Computed values

crystal  space group  functional  Hubbard-I promotion energy of an f electron into empty conduction states [eV]
SmS  Fm-3m  GGA-PBEsol  6.1
TlYbZnCl7  P-1  GGA-PBEsol  7.1